Simulation summary

hexagonal Mn5Si3 in P63/mcm, #193 | DFT-r2SCAN | ΔE for the lowest-energy site swap of two unlike atoms: 2.67 eV
yttrium tantalum nitride (YTa3N6) in P21/m, #11, point defect Te_Ta | the study of a defect in HSE06 (with r2SCAN's lattice and size correction) | E_C − E_D (HSE06): 0.11 eV | HSE06 defect acceptor level above the VBM: 1.23 eV | min(E_T − E_V, E_C − E_T) for the deepest defect level in HSE06: 0.11 eV